Calculated properties

* MgCd2Sn2Se5 (R3m), (11-20) slab, slab thickness = 8.1 Å: PBEsol E_surf 0.39 J/m^2
* La2S3 (dilanthanum trisulfide) (C2/m), (0 1 0) slab, slab thickness = 12.6 Å: HSE06 E_surf 0.39 J/m^2
* Pt8Te (I4/mmm), (001) surface, 4.0 Å film: mBEEF (remark: doubtful: it includes the strain energy of another functional's geometry) E_surf 1.61 J/m^2
* KAuSe (Cmcm), (0 1 0) slab, slab thickness = 4.1 Å: HSE06 E_surf 0.17 J/m^2
* In2AlAsSb2 (I-4m2), (1 0 0) slab, slab thickness = 6.6 Å: r2SCAN E_surf 0.57 J/m^2
* ZrCu2Si2 (I4/mmm), (1 0 0) slab, slab thickness = 5.6 Å: HSE06 (remark: doubtful: it includes the strain energy of another functional's geometry) E_surf 1.87 J/m^2
* TaAu2Cu (P4/mmm), (1 1 0) slab, slab thickness = 8.2 Å: MS1 (remark: doubtful: it includes the strain energy of another functional's geometry) E_surf 1.73 J/m^2
* Fe7Pt6 (R-3m), (10-11) slab, slab thickness = 4.1 Å: MEAM (force field) E_surf 2.36 J/m^2
* La3Ni4Si2 (C2/m), (010) surface, 8.0 Å film: LDA (remark: doubtful: it includes the strain energy of another functional's geometry) E_surf 1.63 J/m^2
* LiZrPtGa (F-43m), (1 1 0) slab, slab thickness = 8.9 Å: r2SCAN E_surf 1.68 J/m^2
* V4Ru4Ir5 (I4/m), (1 0 0) slab, slab thickness = 9.7 Å: PBEsol E_surf 3.50 J/m^2
* ScGeO (P4/nmm), (1 0 0) slab, slab thickness = 9.2 Å: HSE06 (remark: doubtful: it includes the strain energy of another functional's geometry) E_surf 1.03 J/m^2
* SrCa2Al (P4/mmm), (1 1 0) slab, slab thickness = 5.3 Å: PBEsol E_surf 0.54 J/m^2
* C40 tantalum disilicide (P6422), (11-20) slab, slab thickness = 7.9 Å: r2SCAN+SOC (remark: doubtful: it includes the strain energy of another functional's geometry) E_surf 2.33 J/m^2
* scheelite lutetium(III) phosphate, (0 0 1) slab, slab thickness = 11.0 Å: PBEsol E_surf 0.80 J/m^2
* 4H-metallic silver, (10-11) slab, slab thickness = 4.2 Å: HSE06 (remark: doubtful: it includes the strain energy of another functional's geometry) E_surf 0.81 J/m^2; vs measured: Ag (Fm-3m): mean surface energy 1.14 J/m²
* TiRu2Si (Fm-3m), (1 1 0) slab, slab thickness = 10.5 Å: PBEsol E_surf 2.77 J/m^2
* Cu2GeSSe2 (Imm2), (1 0 0) slab, slab thickness = 11.7 Å: r2SCAN (remark: doubtful: it includes the strain energy of another functional's geometry) E_surf 0.36 J/m^2
* MgSeO4 (magnesium selenate) (I-4), (1 0 0) slab, slab thickness = 10.8 Å: N12-SX (remark: doubtful: it includes the strain energy of another functional's geometry) E_surf 0.43 J/m^2
* LaNi2SnP (P4/nmm), (1 0 0) slab, slab thickness = 4.3 Å: vdW-DF-cx (remark: doubtful: it includes the strain energy of another functional's geometry) E_surf 1.38 J/m^2
* TaMo2Si6 (C2/m), (100) surface, 11.8 Å film: PET-OMat-S (machine-learned potential) E_surf 2.38 J/m^2
* InSnBr3 (R3c), (11-20) surface, 11.9 Å film: HSE06 (remark: doubtful: it includes the strain energy of another functional's geometry) E_surf 0.08 J/m^2
* Ti2Bi (I4/mmm), (1 0 0) slab, slab thickness = 4.1 Å: PET-MAD-S 1.6 (machine-learned potential) (remark: doubtful: the cells may differ in a second way, such as a distortion that only some of them made, so their differences needn't come from the stated change) E_surf 1.30 J/m^2
* Cr2Al (P-3m1), (10-10) slab, slab thickness = 3.5 Å: MACE-MPA-0 (machine-learned potential) E_surf 2.69 J/m^2
* CaO2 (calcium dioxide) (C2/c), (0 1 0) slab, slab thickness = 3.5 Å: LDA (remark: doubtful: it includes the strain energy of another functional's geometry) E_surf 1.07 J/m^2
* Ca2LaNi (P4mm), (1 1 0) slab, slab thickness = 10.0 Å: PBEsol E_surf 0.64 J/m^2
* Eu2O2S (P-3m1), (10-11) slab, slab thickness = 5.9 Å: HISS (remark: doubtful: it includes the strain energy of another functional's geometry) E_surf 1.70 J/m^2
* Ti3W3Al2 (R32), (10-10) slab, slab thickness = 10.2 Å: optB88-vdW (remark: doubtful: it includes the strain energy of another functional's geometry) E_surf 2.31 J/m^2
* CrCo2 (Cmcm), (001) surface, 3.9 Å film: r2SCAN (remark: doubtful) E_surf 2.32 J/m^2
* RhAl3S6 (R-3), (11-20) slab, slab thickness = 6.0 Å: r2SCAN+D3(BJ)-ATM E_surf 0.77 J/m^2
* CaSc2Zn9 (C2/m), (1 0 0) slab, slab thickness = 8.5 Å: BLYP (remark: doubtful: it includes the strain energy of another functional's geometry) E_surf 1.05 J/m^2
* ZrNb2Mo2 (Cmcm), (001) surface, 7.0 Å film: LDA (remark: doubtful: it includes the strain energy of another functional's geometry) E_surf 2.65 J/m^2